DFT results

* decomposition Mo((CH$_{3}$)$_{3}$CN)2(N(CH$_{3}$)$_{2}$)2(a) → Mo((CH$_{3}$)$_{3}$CN)2(N(CH$_{3}$)$_{2}$)(a) + N(CH$_{3}$)$_{2}$(a) on pre-covered Mo(110), 5.7 CH$_{3}$ nm⁻², surface cell area 1.75 nm²: rev-vdW-DF2 (remark: this method missed its lab check on clean surfaces' barriers; the saddle has no imaginary mode on a rigid slab; getting through the layer probably has a higher barrier) reaction barrier measured from the adsorbed reactant 0.56 eV, E$_{TS}$ − E(gas-phase reactant) -0.27 eV
* dissociation of adsorbed Si$_{3}$H$_{8}$ into adsorbed SiH$_{3}$SiHSiH$_{3}$ and adsorbed H on the Si-terminated (011) surface of MnP-type RhSi (b < a < c setting) precovered with 8.8 Cl per nm², surface cell area 1.58 nm²: RPBE//rev-vdW-DF2 (remark: the barrier may be far too high, as the path may not begin at the reactant's lowest pose; the layer rearranges into a higher form than its reference, and a lower one may exist; the barrier may be too low, as DFT didn't follow the whole path; the reactant is unbound in this method, so this means little) reaction barrier measured from the adsorbed reactant 1.13 eV
* the reaction Al(CH3)3* → Al(CH3)2* + CH3* on Al/Sc-terminated Al3Sc(111) precovered with 4.3 N(CH3)2 per nm², 1.16 nm² cell: RPBE//rev-vdW-DF2 (remark: the surface itself rearranges; the saddle has no imaginary mode on a rigid slab; the layer rearranges into a higher form than its reference, and a lower one may exist; the barrier may be too low, as DFT didn't follow the whole path; the reactant is unbound in this method, so this means little) reaction barrier measured from the adsorbed reactant 1.67 eV
* decomposition of surface-bound N$_{2}$H$_{4}$ to surface-bound NH$_{2}$NH and H on Ru(0001) with 2.9 coadsorbed PF$_{3}$ per nm², surface cell area 1.02 nm²: rev-vdW-DF2 (remark: this method missed its lab check on clean surfaces' barriers) reaction barrier measured from the adsorbed reactant 1.01 eV, reverse activation barrier from the separately adsorbed products 1.59 eV, TS energy shift, covered minus clean surface, gas-referenced -0.15 eV
* reaction SiH$_{2}$Cl$_{2}$* → SiH$_{2}$Cl* + Cl* on Ni-terminated δ-Ni$_{2}$Si(100) (axes b < a < c) precovered with 2.9 CH$_{2}$CHCH$_{2}$ per nm², surface cell area 1.05 nm²: r2SCAN+rVV10//rev-vdW-DF2 (remark: the same calculation in rev-vdW-DF2 missed its lab check on clean surfaces' barriers; the layer rearranges into a higher form than its reference, and a lower one may exist) reaction barrier measured from the adsorbed reactant 1.06 eV, reverse activation barrier from the separately adsorbed products 1.26 eV, E$_{TS}$ − E(gas-phase reactant) -0.50 eV, TS energy shift, covered minus clean surface, gas-referenced 0.99 eV
* SiBrCH$_{3}$* → CH$_{3}$* + SiBr* on the Si/Ti-terminated C54-TiSi$_{2}$(131) surface, indexed with a < b < c: optB88-vdW//rev-vdW-DF2 (remark: the same calculation in rev-vdW-DF2 missed its lab check; the saddle has no imaginary mode on a rigid slab; the barrier may be too low, as DFT didn't follow the whole path) reaction barrier measured from the adsorbed reactant 1.28 eV
* reaction Rh(CH2CHCH)* → Rh* + CH2CHCH* on Al/Rh-terminated RhAl(110) precovered with 11.9 Al per nm², surface cell area 1.01 nm²: r2SCAN+rVV10//rev-vdW-DF2 (remark: the same calculation in rev-vdW-DF2 missed its lab check on clean surfaces' barriers; the saddle has no imaginary mode on a rigid slab; the surface itself rearranges) reaction barrier measured from the adsorbed reactant 0.57 eV, reverse activation barrier from the separately adsorbed products 1.19 eV
* surface decomposition of AlH(CH$_{2}$CHCH$_{2}$)* to Al(CH$_{2}$CHCH$_{2}$)* + H* on the Al termination of NiAl(100): RPBE//rev-vdW-DF2 reaction barrier measured from the adsorbed reactant 0.27 eV
* the reaction SiH3CH3* → CH3* + SiH3* on Ni/Si-terminated NiSi(111) precovered with 6.9 Cl per nm², 1.16 nm² cell: rev-vdW-DF2 (remark: this method missed its lab check on clean surfaces' barriers; the barrier may be too high, as the path starts above the reactants' lowest state; the saddle has no imaginary mode on a rigid slab; the layer rearranges into a higher form than its reference, and a lower one may exist) reaction barrier measured from the adsorbed reactant 2.00 eV, E$_{TS}$ − E(gas-phase reactant) 1.58 eV
* the reaction CH2C(CH)O* → CHC(CH)O* + H* on Al/Ru-terminated RuAl(110): RPBE//rev-vdW-DF2 reaction barrier measured from the adsorbed reactant 1.26 eV
* bond scission step MoN(PF$_{3}$)$_{3}$* → Mo(PF$_{3}$)$_{3}$* + N* on the Mo/N-terminated (001) facet of β-Mo$_{2}$N: RPBE//rev-vdW-DF2 (remark: the program warned about an electronic state; the top lies below the separated reactants or products) reaction barrier measured from the adsorbed reactant -0.08 eV
* the reaction TaCp(CO)4* → Ta(cyclo[CCHCHCHCH])(CO)4* + H* on N-terminated ε-TaN(10-11): r2SCAN+rVV10//rev-vdW-DF2 (remark: the same calculation in rev-vdW-DF2 missed its lab check; a lower path, on which other bonds change too, may exist) reaction barrier measured from the adsorbed reactant 0.75 eV, E$_{TS}$ − E(gas-phase reactant) -3.64 eV
* O split-off from surface-bound IrO(cod) on Ir(100), leaving Ir(cod)* and O*, cod: 1,5-cyclooctadiene: optB88-vdW//rev-vdW-DF2 (remark: the same calculation in rev-vdW-DF2 missed its lab check) reaction barrier measured from the adsorbed reactant 0.36 eV
* dissociation of adsorbed AlH$_{3}$(N(CH$_{3}$)$_{3}$) into adsorbed AlH$_{2}$(N(CH$_{3}$)$_{3}$) and an adsorbed H atom on the Al-terminated (10$\bar{1}$1) surface of Ni$_{2}$Al$_{3}$: r2SCAN+rVV10//rev-vdW-DF2 (remark: the same calculation in rev-vdW-DF2 missed its lab check) reaction barrier measured from the adsorbed reactant 0.61 eV, E$_{TS}$ − E(gas-phase reactant) -1.81 eV
* surface reaction RhCl(CO)(ads) → RhCl(ads) + CO(ads) on Rh(211) at an initial CO coverage of 5.6 nm⁻², surface cell area 1.07 nm²: r2SCAN+rVV10//rev-vdW-DF2 (remark: the same calculation in rev-vdW-DF2 missed its lab check on clean surfaces' barriers; an adsorbed state may be short-lived; the saddle has no imaginary mode on a rigid slab; the saddle is mainly another motion than the bond's breaking; the slab's lower magnetic state isn't used) reaction barrier measured from the adsorbed reactant 0.10 eV
* the reaction Hf(CH3O)(MeCp)2* → Hf(MeCp)2* + CH3O* on Si-terminated HfSi(210) (axes b < c < a): r2SCAN+rVV10//rev-vdW-DF2 (remark: the same calculation in rev-vdW-DF2 missed its lab check) reaction barrier measured from the adsorbed reactant 1.36 eV
* reaction Al(C$_{2}$H$_{5}$)$_{2}$F* → Al(C$_{2}$H$_{5}$)$_{2}$* + F* on Al-terminated D023-ZrAl$_{3}$(110): optB88-vdW//rev-vdW-DF2 (remark: the same calculation in rev-vdW-DF2 missed its lab check; a reactant or product has no intact minimum) reaction barrier measured from the adsorbed reactant 0.43 eV, E$_{TS}$ − E(gas-phase reactant) -1.26 eV
* reaction Hf(HN(CH3)2)Cp(NH)* → HfCp(NH)* + HN(CH3)2* on Hf/N-terminated HfN(100): optB88-vdW//rev-vdW-DF2 (remark: the same calculation in rev-vdW-DF2 missed its lab check) reaction barrier measured from the adsorbed reactant 0.12 eV
* surface reaction cyclo[CH(SiI)CHCHCHCH](ads) → cyclo[CH(Si)CHCHCHCH](ads) + I(ads) on CoSi$_{2}$(110) with mixed Co/Si termination: RPBE//rev-vdW-DF2 (remark: the top lies below the separated reactants or products) reaction barrier measured from the adsorbed reactant -0.09 eV
* SiHCl$_{3}$* → SiCl$_{3}$* + H* over Si-terminated NbSi$_{2}$(10$\bar{1}$2) in the presence of 3.9 N(CH$_{3}$)$_{2}$ per nm², surface cell area 1.53 nm²: r2SCAN+rVV10//rev-vdW-DF2 (remark: the same calculation in rev-vdW-DF2 missed its lab check on clean surfaces' barriers; the surface itself rearranges; the barrier may be too low, as DFT didn't follow the whole path) reaction barrier measured from the adsorbed reactant 1.05 eV, E$_{TS}$ − E(gas-phase reactant) 0.62 eV
* WOF$_{3}$(a) → WOF$_{2}$(a) + F(a) on Si-terminated t-WSi$_{2}$(112) predosed to a coverage of 12.9 O atoms/nm², surface cell area 1.24 nm²: r2SCAN+rVV10//rev-vdW-DF2 (remark: the same calculation in rev-vdW-DF2 missed its lab check on clean surfaces' barriers; the surface itself rearranges; the layer rearranges into a higher form than its reference, and a lower one may exist; may include a further rebuilding of the surface; a reactant or product has no intact minimum; further bonds break past the saddle) reaction barrier measured from the adsorbed reactant 0.03 eV
* Si$_{2}$Cl$_{6}$* → SiCl$_{2}$SiCl$_{3}$* + Cl* over Si-terminated Mo$_{3}$Si(110) in the presence of 3.0 PF$_{3}$ per nm², surface cell area 1.35 nm²: optB88-vdW//rev-vdW-DF2 (remark: the same calculation in rev-vdW-DF2 missed its lab check on clean surfaces' barriers; the layer rearranges into a higher form than its reference, and a lower one may exist) reaction barrier measured from the adsorbed reactant 0.42 eV
* bond-breaking step that turns adsorbed SiI$_{3}$CH$_{3}$ into adsorbed SiI$_{2}$CH$_{3}$ plus iodine adatom on Si/Ti-terminated Ti$_{5}$Si$_{3}$(0001): r2SCAN+rVV10//rev-vdW-DF2 (remark: the same calculation in rev-vdW-DF2 missed its lab check; run without spin, with rev-vdW-DF2's change with spin added; the program warned about an electronic state; it probably has a faster way to split; DFT didn't follow the whole path) reaction barrier measured from the adsorbed reactant 0.21 eV, E$_{TS}$ − E(gas-phase reactant) -1.59 eV
* surface reaction CH$_{2}$CH* → CH$_{2}$C* + H* over η2-CuAl(001) (Al/Cu termination, b < c < a setting): r2SCAN+rVV10//rev-vdW-DF2 (remark: the same calculation in rev-vdW-DF2 missed its lab check) reaction barrier measured from the adsorbed reactant 1.36 eV
* the reaction Mo(N(CH3)2)4* → Mo(CH3NCH2)(N(CH3)2)3* + H* on Si-terminated tetragonal MoSi2(112) precovered with 4.8 CH3 per nm², 1.65 nm² cell: rev-vdW-DF2 (remark: this method missed its lab check on clean surfaces' barriers; the barrier may be too high, as the path starts above the reactants' lowest state) reaction barrier measured from the adsorbed reactant 2.01 eV, E$_{TS}$ − E(gas-phase reactant) 1.22 eV
* SiHCl$_{3}$* → SiCl$_{3}$* + H*, Co/Si-terminated CoSi(100), 1.3 iPr-amd nm⁻² precoverage, 1.56 nm² cell, iPr-amd: N,N'-diisopropylacetamidinate: optB88-vdW//rev-vdW-DF2 (remark: the same calculation in rev-vdW-DF2 missed its lab check on clean surfaces' barriers) reaction barrier measured from the adsorbed reactant 0.53 eV
* the reaction Ir(CO)* → Ir* + CO* on Si-terminated IrSi(011) (axes b < a < c) precovered with 15.3 Si per nm², 1.57 nm² cell: r2SCAN+rVV10//rev-vdW-DF2 (remark: the same calculation in rev-vdW-DF2 missed its lab check on clean surfaces' barriers; the surface itself rearranges; the layer rearranges into a lower form than its reference; an adsorbed state may be short-lived; the barrier may be far too high, as the path may not begin at the reactant's lowest pose; the layer is metastable; only an estimate, as no saddle converged) reaction barrier measured from the adsorbed reactant 0.57 eV
* the reaction Al(CH3CH(CH2)CH3)(acac)* → Al(acac)* + CH3CH(CH2)CH3* on Al/Cu-terminated θ-CuAl2(101), acac: acetylacetonate: r2SCAN+rVV10//rev-vdW-DF2 (remark: the same calculation in rev-vdW-DF2 missed its lab check) reaction barrier measured from the adsorbed reactant 0.94 eV
* elementary step cyclo[C(CF$_{3}$)CHC(CF$_{3}$)OSiHO]* → cyclo[C(CF$_{3}$)CHC(CF$_{3}$)OSiO]* + H* on the Cu(111) surface: r2SCAN+rVV10//rev-vdW-DF2 (remark: the same calculation in rev-vdW-DF2 missed its lab check) reaction barrier measured from the adsorbed reactant 0.57 eV